{"compound": "CuSi", "space_group": "Immm", "method": "DFT-r2SCAN", "volume [Å^3/atom]": 13.8}
{"compound": "MgPt₄ZnAl₂", "space_group": "R3̄m", "method": "DFT-r2SCAN", "volume [Å^3/atom]": 14.5}
{"compound": "La₂Rh₆B", "space_group": "Fm3̄m", "method": "DFT-r2SCAN", "volume [Å^3/atom]": 16.2}
{"compound": "Pd₄Ag₄Au", "space_group": "I4/mmm", "method": "DFT-r2SCAN", "volume [Å^3/atom]": 16.2}